| Formula | Case | Theory | Remark | Isotropic part of the ¹⁷O hyperfine tensor [MHz] | Oxygen-17 anisotropic hyperfine constant b, defined by A∥ = a + 2b [MHz] | ¹⁷O NQCC [MHz] | net unpaired spin inside the atomic Voronoi polyhedron [electrons] |
|---|---|---|---|---|---|---|---|
| c-diindium trioxide | vacancy–C defect pair (V_O–C_O), charge +1, spin 1/2, about C1 symmetry, nucleus: O with 4 In at 2.12 to 2.26 Å, 2.92 Å from the atom with the most spin | PBEsol on HSE06 geometries | this charge is never the stable one | -23.9 | -9.77 | 1.76 | 0.059 |